compound, space group, theory, result
AlGa3InScN6, "Cm, #8", DFT (PBEsol), D_calc 5.395 g/cm^3; mean nearest-neighbour (NN) spacing 1.949 Å; unit-cell edge length a 17.09 Å; b lattice parameter 3.258 Å; unit cell dimension c 5.598 Å; β (conventional cell) 108.6 deg
ordered CdTe0.75Se0.25, "P-43m, #215", DFT-LDA, D_calc 5.985 g/cm^3; mean nearest-neighbour (NN) spacing 2.691 Å; unit-cell edge length a 6.324 Å; average distance from Te to its 4 nearest neighbors 2.772 Å; average distance from Se to its 4 nearest neighbors 2.642 Å
AlGa2PAs2, "Imm2, #44", DFT (PBEsol), D_calc 4.397 g/cm^3; mean nearest-neighbour (NN) spacing 2.393 Å; average distance from Ga to its 4 nearest neighbors 2.424 Å
Ga4In4AsP7, "Pm, #6", DFT (r2SCAN), D_calc 4.608 g/cm^3; mean nearest-neighbour (NN) spacing 2.423 Å; unit-cell edge length a 9.877 Å; b lattice parameter 4.027 Å; unit cell dimension c 9.889 Å; β (conventional cell) 109.3 deg
AlInSO2, "P1, #1", DFT (PBEsol), D_calc 4.222 g/cm^3; mean nearest-neighbour (NN) spacing 1.976 Å; unit-cell edge length a 5.225 Å; b lattice parameter 5.486 Å; unit cell dimension c 6.415 Å; average distance from O to its 2 nearest neighbors 1.859 Å
V3Nb2TaN6, "P31m, #157", DFT (PBEsol), D_calc 7.202 g/cm^3; mean nearest-neighbour (NN) spacing 1.892 Å; unit-cell edge length a 5.312 Å; unit cell dimension c 5.695 Å; average distance from Nb to its 4 nearest neighbors 2.084 Å; average distance from Ta to its 4 nearest neighbors 2.055 Å
HfGe5N4O6, "Cm, #8", DFT (PBEsol), D_calc 6.384 g/cm^3; mean nearest-neighbour (NN) spacing 1.921 Å; unit-cell edge length a 9.794 Å; b lattice parameter 3.806 Å; unit cell dimension c 9.682 Å; β (conventional cell) 91.46 deg
V2NbTaO10, "Pm, #6", DFT (r2SCAN), D_calc 4.175 g/cm^3; mean nearest-neighbour (NN) spacing 1.779 Å; unit-cell edge length a 5.126 Å; b lattice parameter 3.406 Å; unit cell dimension c 12.20 Å; β (conventional cell) 90.05 deg
Ga2MgBe9, "P-62m, #189", DFT (PBEsol), D_calc 3.061 g/cm^3; mean nearest-neighbour (NN) spacing 2.296 Å; unit-cell edge length a 4.215 Å; unit cell dimension c 8.632 Å; average distance from Mg to its 12 nearest neighbors 2.676 Å; average distance from Ga to its 12 nearest neighbors 2.677 Å
ScGaInAlO6, Cm, DFT (PBEsol), D_calc 4.953 g/cm^3; mean nearest-neighbour (NN) spacing 1.866 Å; unit-cell edge length a 12.81 Å; b lattice parameter 3.171 Å; unit cell dimension c 5.945 Å; β (conventional cell) 101.9 deg
L12 Au3Pt, -, DFT (PBEsol), D_calc 19.81 g/cm^3; mean nearest-neighbour (NN) spacing 2.856 Å; unit-cell edge length a 4.039 Å; average distance from Pt to its 12 nearest neighbors 2.856 Å; average distance from Au to its 12 nearest neighbors 2.856 Å
ZnMgSi2N4, "Pc, #7", DFT (PBEsol), D_calc 4.010 g/cm^3; mean nearest-neighbour (NN) spacing 1.820 Å; unit-cell edge length a 5.013 Å; b lattice parameter 5.254 Å; unit cell dimension c 8.082 Å; β (conventional cell) 128.2 deg